r2SCAN gives Rh$_2$ThSi$_2$ [No. 139] a mean atomic volume of 17.1 Å3/atom.